Simulation summary

Crystal	Symmetry	System	Method	Remark	Result
tetragonal Al$_{3}$Co$_{2}$Rh	P4/mmm	(110) slab, 4.1 Å film	HSE06	-	mean density of states in a window of roughly ±0.2 eV centred on E$_{F}$ 0.335 states/eV per atom; near-E$_{F}$ spin polarization -10.69 %; highest spin moment of any atom 1.734 μB
tetragonal AgTi$_{2}$	I4/mmm	(101) slab, 5.6 Å film	PBEsol	-	mean density of states in a window of roughly ±0.2 eV centred on E$_{F}$ 1.511 states/eV per atom
hexagonal Ti$_{4}$SiC$_{2}$S	P$\bar{6}$m2	(11$\bar{2}$0) slab, 7.7 Å film	HSEsol	-	mean density of states in a window of roughly ±0.2 eV centred on E$_{F}$ 0.366 states/eV per atom
monoclinic Ag$_{4}$La$_{5}$	C2/m	(010) slab, 6.0 Å film	r2SCAN	-	mean density of states in a window of roughly ±0.2 eV centred on E$_{F}$ 1.093 states/eV per atom
Co3Pt2Ni4	C2/m	-	r2SCAN	-	mean density of states in a window of roughly ±0.2 eV centred on E$_{F}$ 0.950 states/eV per atom; near-E$_{F}$ spin polarization -71.50 %; highest spin moment of any atom 1.976 μB
Pt4NiAg	P4/mmm	(101) surface, 10.7 Å film	HISS	-	mean density of states in a window of roughly ±0.2 eV centred on E$_{F}$ 0.316 states/eV per atom; near-E$_{F}$ spin polarization -8.51 %; highest spin moment of any atom 1.538 μB
Sc2Mn2Ga2C	C2/m	-	r2SCAN	-	mean density of states in a window of roughly ±0.2 eV centred on E$_{F}$ 0.475 states/eV per atom
Ta4W5	P-3m1	(10-10) surface, 11.7 Å film	HSE06	-	mean density of states in a window of roughly ±0.2 eV centred on E$_{F}$ 0.638 states/eV per atom
tetragonal Cu$_{2}$SrAsSb	P4/nmm	-	HSE06	-	mean density of states in a window of roughly ±0.2 eV centred on E$_{F}$ 0.325 states/eV per atom
hexagonal Au$_{2}$Sb	P6$_{3}$/mmc	(0001) slab, 17.1 Å film	LDA	-	mean density of states in a window of roughly ±0.2 eV centred on E$_{F}$ 0.478 states/eV per atom
KRh2P2	I4/mmm	-	HSE06	-	mean density of states in a window of roughly ±0.2 eV centred on E$_{F}$ 0.226 states/eV per atom
orthorhombic Mn$_{3}$Si	Pmmn	(100) slab, 4.1 Å film	r2SCAN	-	mean density of states in a window of roughly ±0.2 eV centred on E$_{F}$ 1.006 states/eV per atom; near-E$_{F}$ spin polarization 14.66 %; highest spin moment of any atom 2.934 μB
hexagonal AlGaPd$_{2}$Mg$_{4}$	P$\bar{6}$m2	(11$\bar{2}$0) slab, 6.6 Å film	BEEF-vdW	-	mean density of states in a window of roughly ±0.2 eV centred on E$_{F}$ 0.433 states/eV per atom
PtRhMnMg	-	thin (110)-oriented layer, about 9 Å thick, with Zn for the outermost Mg	r2SCAN	-	mean density of states in a window of roughly ±0.2 eV centred on E$_{F}$ 0.411 states/eV per atom; near-E$_{F}$ spin polarization -0.65 %; highest spin moment of any atom 4.296 μB
Ir3ZnGa2	P4/mmm	-	PBEsol	-	mean density of states in a window of roughly ±0.2 eV centred on E$_{F}$ 0.187 states/eV per atom; Hill shear modulus 101.6 GPa; polycrystalline Young's modulus (Hill) 267.8 GPa; elastic constant C$_{11}$ 370.2 GPa; elastic constant C$_{12}$ 185.8 GPa; elastic constant C$_{13}$ 181.0 GPa
tetragonal Pt$_{4}$V	I4/m	-	vdW-DF-cx	-	mean density of states in a window of roughly ±0.2 eV centred on E$_{F}$ 1.238 states/eV per atom
trigonal Cu$_{6}$NiCo	P3m1	(11$\bar{2}$0) slab, 3.7 Å film	r2SCAN	-	mean density of states in a window of roughly ±0.2 eV centred on E$_{F}$ 0.477 states/eV per atom; near-E$_{F}$ spin polarization -39.14 %; highest spin moment of any atom 2.083 μB
tetragonal TaZr$_{2}$Ge$_{2}$	P4/mbm	(100) slab, 3.5 Å film	PBEsol	-	mean density of states in a window of roughly ±0.2 eV centred on E$_{F}$ 1.531 states/eV per atom
Y5SnSe4	I4/m	(100) surface, 13.7 Å film	HISS	doubtful	mean density of states in a window of roughly ±0.2 eV centred on E$_{F}$ 0.365 states/eV per atom
YZn2Ga2	P4/nmm	-	HSE06	-	mean density of states in a window of roughly ±0.2 eV centred on E$_{F}$ 0.196 states/eV per atom
Pd5Ni2	I4/mmm	(100) surface, 4.0 Å film	LDA	-	mean density of states in a window of roughly ±0.2 eV centred on E$_{F}$ 2.012 states/eV per atom; near-E$_{F}$ spin polarization -43.50 %; highest spin moment of any atom 0.932 μB
tetragonal In$_{5}$ZnMg$_{4}$	P4/mmm	(110) slab, 4.5 Å film	LDA	doubtful	mean density of states in a window of roughly ±0.2 eV centred on E$_{F}$ 0.532 states/eV per atom
hexagonal AlGaTa$_{4}$C$_{2}$	P$\bar{6}$m2	(11$\bar{2}$0) slab, 7.7 Å film	r²SCAN+D3(BJ)-ATM	-	mean density of states in a window of roughly ±0.2 eV centred on E$_{F}$ 0.556 states/eV per atom
Al$_{5}$Cu	-	thin (110)-oriented layer, about 9 Å thick ({111} on the underlying cubic axes), with Mg for the outermost Al	HSE06	-	mean density of states in a window of roughly ±0.2 eV centred on E$_{F}$ 0.369 states/eV per atom